{"compound": "BaNi2S6Sr", "space_group": "P-3m1, No. 164", "system": "SL with (m, n) = (2, 2)", "method": "DFT-r2SCAN", "formation enthalpy [eV atom⁻¹]": -1.08}
{"compound": "MoIr2Co", "space_group": "Ama2", "method": "DFT-r2SCAN", "formation enthalpy [eV atom⁻¹]": -0.23}
{"compound": "AuBaCdMg2", "space_group": "I4mm, No. 107", "method": "DFT-PBEsol", "formation enthalpy [eV atom⁻¹]": -0.40}
{"compound": "CuIrTi2Zr2", "space_group": "Pmm2, No. 25", "system": "SL with (m, n) = (2, 2)", "method": "DFT-PBEsol", "formation enthalpy [eV atom⁻¹]": -0.34}
{"compound": "tetragonal zircon BiVO4", "space_group": "I41/amd", "method": "DFT-r2SCAN", "formation enthalpy [eV atom⁻¹]": -2.15}
{"compound": "CuGa2Hf4Zn", "space_group": "R-3m, No. 166", "method": "DFT-PBEsol", "formation enthalpy [eV atom⁻¹]": -0.29}
{"compound": "Sr2Li2BiSbTe6", "space_group": "Pm", "system": "1 + 1 superlattice", "method": "DFT-HSE06", "formation enthalpy [eV atom⁻¹]": -0.96}
{"compound": "SSe2TeZr8", "space_group": "Cm, No. 8", "system": "SL with (m, n) = (1, 1)", "method": "DFT-PBEsol", "formation enthalpy [eV atom⁻¹]": -0.88}
{"compound": "ReB", "space_group": "I41/amd", "method": "TM", "remark": "doubtful: it includes the strain energy of another functional's geometry", "formation enthalpy [eV atom⁻¹]": -0.13}
{"compound": "Ir2Rh2TaTiZn2", "space_group": "P-4m2, No. 115", "system": "SL with (m, n) = (1, 1)", "method": "PET-OMat-S (machine-learned potential)", "formation enthalpy [eV atom⁻¹]": -0.65}
{"compound": "Bi2ClISe2", "space_group": "P3m1, No. 156", "system": "SL with (m, n) = (2, 2)", "method": "r2SCAN+D3(BJ)", "formation enthalpy [eV atom⁻¹]": -0.69}
{"compound": "CoGa2MgSr", "space_group": "P4/mmm, No. 123", "method": "DFT-r2SCAN", "remark": "doubtful", "formation enthalpy [eV atom⁻¹]": -0.26}
{"compound": "Bi2CoY", "space_group": "P4/nmm, No. 129", "method": "MACE-MPA-0 (machine-learned potential)", "formation enthalpy [eV atom⁻¹]": -0.34}
{"compound": "Ir5Ta", "space_group": "C2/m, No. 12", "method": "DFT-r2SCAN", "formation enthalpy [eV atom⁻¹]": -0.39}
{"compound": "VAu2", "space_group": "Immm", "method": "DFT-PBEsol", "formation enthalpy [eV atom⁻¹]": -0.01}
{"compound": "Ni3Pd3Sn2", "space_group": "Pmm2, No. 25", "system": "SL with (m, n) = (1, 1)", "method": "DFT-r2SCAN", "formation enthalpy [eV atom⁻¹]": -0.24}
{"compound": "AlCo2GaSc", "space_group": "Cmme, No. 67", "system": "SL with (m, n) = (2, 2)", "method": "DFT-PBEsol", "formation enthalpy [eV atom⁻¹]": -0.32}
{"compound": "delafossite copper scandium oxide", "space_group": "R-3m, No. 166", "method": "BLYP", "formation enthalpy [eV atom⁻¹]": -2.59}
{"compound": "Ti3Ag3Pt2", "space_group": "R-3m", "system": "1 + 1 superlattice", "method": "DFT (LDA)", "remark": "doubtful: it includes the strain energy of another functional's geometry", "formation enthalpy [eV atom⁻¹]": -0.21}
{"compound": "ordered Ba0.5Ca0.5O2", "space_group": "Cmme, No. 67", "system": "SL with (m, n) = (2, 2)", "method": "MACE-MPA-0 (machine-learned potential)", "formation enthalpy [eV atom⁻¹]": -1.98}
{"compound": "Mo2FeCoIr4", "space_group": "Pmmm", "system": "1 + 1 superlattice", "method": "DFT-r2SCAN", "formation enthalpy [eV atom⁻¹]": -0.09}
{"compound": "FeHf2Ni2RuV2", "space_group": "Pmm2, No. 25", "system": "SL with (m, n) = (2, 2)", "method": "DFT-PBEsol", "formation enthalpy [eV atom⁻¹]": -0.27}
{"compound": "Fe2CoAl4", "space_group": "I4/mmm", "method": "LAK", "remark": "doubtful: it includes the strain energy of another functional's geometry", "formation enthalpy [eV atom⁻¹]": 0.01}
{"compound": "Ba2GaNbO6", "space_group": "Fm-3m, No. 225", "method": "DFT-PBEsol", "formation enthalpy [eV atom⁻¹]": -2.82}